Calculated properties

Crystal & Theory & Remark & Result & experiment \\
\hline
P-3m1 TiSe2(0001) on Pn-3m Cu2O(111) & r2SCAN+rVV10 & this method failed a lab check: work of separation & work of separation 0.73 J/m² & - \\
RbLaSe₂(10-14) deposited on zirconium disulfide (0001) & r2SCAN+rVV10 & - & work of separation 0.34 J/m²; shortest distance across 3.39 Å; interface dipole -0.66 eV & - \\
Ti₂AlC(0001) deposited on nickel ditelluride (0001) & r2SCAN+rVV10 & - & work of separation 2.92 J/m²; shortest distance across 2.62 Å; contact potential 0.03 eV & - \\
Pnnm NiSb2(110) on Fd-3m ScNi2(110) & r2SCAN+rVV10 & - & work of separation 3.06 J/m²; shortest distance across 2.23 Å; contact potential 0.48 eV & - \\
neodymium oxide (0001) deposited on gallium arsenide (111)B & r2SCAN+rVV10 & - & work of separation 1.10 J/m²; shortest distance across 1.81 Å; interface dipole -0.95 eV & - \\
RbPrSe₂(0001) deposited on SrCaSn(001) & r2SCAN+rVV10 & - & work of separation 0.58 J/m²; shortest distance across 3.08 Å; interface dipole -3.06 eV & - \\
film of chromium(110) on N-terminated tantalum nitride (11−21) (ε-TaN structure) & r2SCAN+rVV10 & - & work of separation 3.66 J/m²; work of adhesion (at most twice the metal's surface energy) 3.66 J/m²; contact angle 80 degrees; spacing 0.92 Å & - \\
YCuS₂(100) deposited on silver aluminum telluride (103) & r2SCAN+rVV10 & - & work of separation 0.76 J/m²; shortest distance across 2.24 Å; interface dipole -0.67 eV & - \\
orthorhombic perovskite barium titanate (100) deposited on tetragonal germanium dioxide (100) & r2SCAN+rVV10 & - & work of separation 1.17 J/m²; shortest distance across 1.81 Å; interface dipole -1.35 eV & - \\
film of lead(111) on Ta-terminated Ta₂AlC(0001) (211 MAX type) & r2SCAN+rVV10 & - & work of separation 2.69 J/m²; work of adhesion (at most twice the metal's surface energy) 0.93 J/m²; contact angle 0 degrees; spacing 2.52 Å & - \\
Cmc21 WP2(010) on Pnma Zr3N4(101) & r2SCAN+rVV10 & this method failed a lab check: work of separation & work of separation 1.51 J/m² & - \\
monoclinic alumina(100) deposited on zinc germanium arsenide (100) & r2SCAN+rVV10 & - & work of separation 0.35 J/m²; shortest distance across 2.25 Å; interface dipole -0.59 eV & - \\
I4/mcm Fe2B(101) on R3m GeTe(11-20) & r2SCAN+rVV10 & this method failed a lab check: work of separation & work of separation 1.86 J/m² & - \\
aluminum arsenide (110) deposited on Nb₂Se₉(010) & r2SCAN+rVV10 & - & work of separation 0.64 J/m²; shortest distance across 2.42 Å; interface dipole -0.11 eV & - \\
P63mc InN(11-20) on F-43m TiCoSb(110) & r2SCAN+rVV10 & - & work of separation 2.17 J/m²; shortest distance across 1.82 Å; interface dipole 0.29 eV & - \\
sodium pentasulfide (011) deposited on yttrium orthoaluminate (100) & r2SCAN+rVV10 & - & work of separation 0.41 J/m²; shortest distance across 2.30 Å; interface dipole -0.95 eV & - \\
Fm-3m Rb2SnCl6(111) on Fm-3m ThO2(111) & r2SCAN+rVV10 & - & work of separation 0.44 J/m²; shortest distance across 2.75 Å; interface dipole -0.59 eV & - \\
Sr₂PdO₃(001) deposited on selenium dioxide (100) & r2SCAN+rVV10 & - & work of separation 0.57 J/m²; shortest distance across 2.57 Å; interface dipole -3.60 eV & - \\
film of nickel(111) on silicon carbide (110) (zinc blende structure) & r2SCAN+rVV10 & this method failed its lab check & work of separation 3.71 J/m²; work of adhesion (at most twice the metal's surface energy) 3.71 J/m²; contact angle 60 degrees & Ni on SiC: work of adhesion = 2.033 J/m² (ceramic, 1773 K, liquid metal with 33.3 at% Si, reaction-bonded SiC, sessile drop contact angle) \\
Pm(0001) deposited on aluminum fluoride (0001) & r2SCAN+rVV10 & this method failed a lab check: work of separation & work of separation 1.70 J/m² & - \\
Mg₂PN₃(100) deposited on beryllium oxide (0001)A & r2SCAN+rVV10 & - & work of separation 1.67 J/m²; shortest distance across 1.63 Å; interface dipole -0.07 eV & - \\
film of cobalt aluminide (110) on WSi-terminated pentatungsten trisilicide (110) (W5Si3 type) & r2SCAN+rVV10 & - & work of separation 4.20 J/m²; work of adhesion (at most twice the metal's surface energy) 4.20 J/m²; contact angle 55 degrees; spacing 1.91 Å & - \\
Ta₄N₅(100) deposited on yttrium monosilicide (001) & r2SCAN+rVV10 & - & work of separation 2.36 J/m²; shortest distance across 1.99 Å; contact potential 0.16 eV & - \\
titanium diantimonide (110) deposited on silica(101) [I-42d] & r2SCAN+rVV10 & this method failed a lab check: work of separation & work of separation 1.12 J/m² & - \\